{"formula": "BeNi3Al2", "case": "(010) slab, thickness ≈ 12 Å, indexed as {110} in the underlying cubic cell, In substituted for the outermost Al", "xc": "GGA-PBEsol", "work function Φ [eV]": 4.05}
{"formula": "Se", "sg": "P3121", "case": "neutral O interstitial, under -0.8% of biaxial strain in the (0001) plane, 27-atom cell", "xc": "HSE06@PBE", "theoretical largest energy gap near the Fermi level [eV]": 0.691, "theoretical E_gap (HOMO-LUMO) [eV]": 0.691, "experiment": "undoped Se (hexagonal, P3121): band gap = 1.74 eV (300 K, direct)"}
{"formula": "MgRh", "case": "(110) slab, ~11 Å thick, outermost Rh replaced by Au", "xc": "WC", "mean density of states in a window of roughly ±0.2 eV centred on E_F [states/eV per atom]": 0.438}
{"formula": "GaAlS3", "sg": "P-1", "case": "neutral vacant S site (VS) (next to 1 Al and 2 Ga), 30-atom host supercell, chemical potentials taken from the elemental phases", "xc": "PBE+D4", "remark": "doubtful: it includes the strain energy of another functional's geometry", "formation energy E_f [eV]": 2.28}
{"formula": "HfWO4", "sg": "F222", "xc": "r2SCAN meta-GGA", "mean density of states in a window of roughly ±0.4 eV centred on E_F [states/eV per atom]": 0.445}
{"formula": "platinum ditelluride", "sg": "P-3m1", "xc": "GGA-PBE", "mean density of states in a window of roughly ±0.2 eV centred on E_F [states/eV per atom]": 0.423}
{"formula": "Al3InSb4", "sg": "P-43m", "xc": "revTPSS", "remark": "doubtful: it includes the strain energy of another functional's geometry", "formation energy referenced to the F-43m phases of InSb and AlSb [meV per atom]": 6.097}
{"formula": "ZrSnS4", "case": "(110) slab, thickness ≈ 8 Å, indexed as {100} in the underlying cubic cell, Te substituted for the outermost S", "xc": "HSE06@PBE", "conduction band minimum below the vacuum level [eV]": 4.97}